First-principles data

Q: What does r2SCAN+rVV10 give for B2H6 adsorbed on the hydroxylated monoclinic HfO2 (-111) surface (2.3 terminal OH/nm² and 2.3 bridging OH/nm²) (coverage 0.76 per nm², intact) (remark: at best metastable, as a reacted form is lower in r2SCAN+rVV10)?
A: The shortest adsorbate–surface H–Hf distance is 2.35 Å and the largest change in B-H bond length on adsorption is 0.020 Å.

Task: estimate the PBE0-D3(BJ)//ωB97X-D3(BJ) result for the gas-phase dissociative electron attachment e⁻ + AcOnBu → CH3CH2CH2CH2OCO + CH3⁻ (parent molecule: butyl acetate) (remark: not checked against measurements).
Answer: minimum energy thermochemically required for the reaction at 0 K 4.00 eV

Q: What does scalar-relativistic ωB97M-V give for the Al + Ru system (two neutral atoms in free space) (lowest electronic state found, relative to the separate atoms) (remark: not checked against measurements)?
A: The interaction energy ΔE_int at 1.8 Å is -0.715 eV and the interaction energy ΔE_int at 2 Å is -2.070 eV.

Task: estimate the r2SCAN + T-matrix and Boltzmann transport result for Si on the In site in InP (indium phosphide) (charge +1, no free-carrier scattering, 1e20 defects/cm³) (remark: this method missed its lab check on dopants that give free carriers; the defect's scattering is probably a little low).
Answer: lattice thermal conductivity κ_L at 200 K 42.2 W m-1 K-1, lattice thermal conductivity κ_L at 400 K 23.7 W m-1 K-1 and lattice thermal conductivity κ_L at 600 K 16.0 W m-1 K-1

Task: estimate the HSE06-D3//r2SCAN+rVV10 result for GaN(0001) with three F for every four top Ga atoms and adsorbed SiH4 (coverage 0.95 per nm², intact) (remark: not checked against measurements; the slab has an unscreened polarization field; at best metastable, as a reacted form is lower in r2SCAN+rVV10; a bond of the surface opens).
Answer: E_ad (negative values indicate attraction to the surface) -0.80 eV

Q: What does PBEsol ΔSCF on r2SCAN+rVV10 geometries give for bare β-Mo2N(001) (remark: its lab check passed, but had no case like this; its calibration, in a metal, may not carry over)?
A: The Mo 3d5/2 core-electron binding energy (CEBE) in the bulk interior, with respect to E_F and calibrated to a single experimental line is 228.30 eV.

Task: estimate the r2SCAN on r2SCAN+rVV10 geometries result for a C atom (bonded to 2 H, C and S) of intact adsorbed EtSH on bare Ge(100) slab with p(2×2) dimer buckling (coverage 0.78 per nm²).
Answer: net Bader charge of the carbon atom in the ground state -0.12 e

Q: What does HSE06 on r2SCAN geometries give for an O atom (bonded to 1 Ga and 2 Zn; 3.28 Å from the defect) at interstitial H (charge -1; as a hydroxyl; nearest metals Ga at 2.5 Å, Ga at 2.6 Å, Zn at 2.7 Å, Zn at 2.7 Å and Zn at 3.0 Å) in amorphous 2:1:2 indium-gallium-zinc oxide (remark: such values missed their lab check; a learned potential made the glass; it may ionize in a larger cell; metals trap two of the electrons, and in HSE06 such forms are almost never as stable as charge +1; includes a lasting rearrangement of the glass)?
A: The nuclear quadrupole coupling constant C_Q of ¹⁷O is 4.69 MHz.